DFT results

Task: estimate the SOGGA result for a neutral missing Bi atom (site 3 of 4) in Bi4Ga4CdS [No. 8] (30-atom cell).
Answer: computed E_gap (HOMO-LUMO) 0.000 eV

Q: What does r²SCAN+rVV10 give for Al substituting for Zn (site 1 of 3) in Mg3Zn3S4Se2 [Cm] (11.1% Al)?
A: The computed largest eigenvalue gap in the neighborhood of the Fermi level is 2.811 eV and the computed E_gap (HOMO-LUMO) is 0.000 eV.